Calculated properties

Crystal	Case	Functional	Remark	net areal density of Mo atoms added per cycle at 100 °C [atoms/nm²]	net areal density of Mo atoms added per cycle at 200 °C [atoms/nm²]
thermal ALD of Mo on Mo(111) using MoO₂I₂ and H₂O	doses: 10 Pa for 2 s then 100 Pa for 10 s, with 5 s purges	a mean-field microkinetic model on optB88-vdW//rev-vdW-DF2 (worse than guessing on published processes)	this model missed its lab check; a real surface may go on oxidising; saturation is unsure, as dense layers rebuild the surface; no growth of Mo, with solid MoO2 favoured; that may be false, as this functional puts deposition too far uphill	0.00	0.00